Calculated properties

With DFT-PBEsol, we obtain for ordered InAl0.5Ga0.5BSb3 in P1 an elastic Debye temperature θ_D of 267.9 K.
Calculations on Pb4GeSn3 in Amm2 (-0.8% biaxial strain in the (010) plane) with DFT-r2SCAN yield a unit-cell parameter a of 4.664 Å, a b lattice parameter of 9.380 Å, a c-axis length of 13.35 Å, a crystal density of 7.150 g cm⁻³, an average nearest-neighbor distance ⟨d_NN⟩ of 2.813 Å and a minimum first-shell distance around Pb of 2.803 Å.
Calculations on 1T-TiS2 in P-3m1 (+3.6% shear strain between [1-100] and [11-20]) with DFT (LDA) yield a frequency of the lowest Γ-point optical mode (negative values denote imaginary frequencies) of 178.3 cm⁻¹.
With DFT-PBEsol, we obtain for Y3Ru2Zn in P4/mmm (remark: without LO-TO splitting) a top zone-centre optical mode of 214 cm⁻¹.
With DFT-PBEsol, we obtain for ordered MgSe0.5S0.5 in P4/nmm (m/n superlattice, m = 2, n = 2) an atomic volume of 19 Å3/atom.
With r²SCAN+rVV10, we obtain for MgPb3Sn2Te6 in C2/m (remark: doubtful) an electron band mass of 0.20 mₑ.
Calculations on B2 AuMg ((001) in-plane biaxial strain of +0.75%) with HSE12+SOC (remark: doubtful: the k-mesh, or the interpolation on it, may be too coarse) yield an E(ε) − E(0) of 0.385 meV per atom and an avg. in-plane stress (+ = tension) of 0.804 GPa.
With r²SCAN+D3(BJ), we obtain for Al2S3 in C2/m (remark: without LO-TO splitting) a top zone-centre optical mode of 549 cm⁻¹.
Calculations on MgMnCo2 in P4/mmm ((001) in-plane biaxial strain of -2.25%) with r²SCAN+rVV10 yield a net spin moment of 1.0 Bohr magnetons per atom.
Calculations on ordered Li2SnSe1.5S0.5Te in P1 with DFT-r2SCAN yield an enthalpy of formation of -0.9 eV/atom.
Calculations on ordered Al0.6In0.4As in Imm2 with PBE0 yield a polycrystalline shear wave velocity of 2.897 km/s and an elastic Debye temperature θ_D of 328.5 K.
Calculations on MoSe2 in Pa-3 with AM05 yield a net spin moment of 0.6 Bohr magnetons per atom.
With DFT-r2SCAN, we obtain for Sr2Au2NiO2Se2 in I4/mmm (keeping the Sr2Ag2NiO2Se2 lattice) a mean density of states in a window of roughly ±0.2 eV centred on E_F of 0.152 states/eV per atom, a spin polarisation of the electronic states near the Fermi level of -61.44 % and a largest local magnetic moment (spin contribution) of 1.462 μ_B.
With rVV10, we obtain for SnHgSeTe in P-6m2 a theoretical electronic band gap of 0.0 eV.
Calculations on AgInGa4Te3SSe4 in Cm with DFT-r2SCAN yield an electron band mass of 0.15 mₑ.
With DFT-HSE06, we obtain for KIn2ClBr2 in I4/mmm a theoretical electronic band gap of 2.4 eV.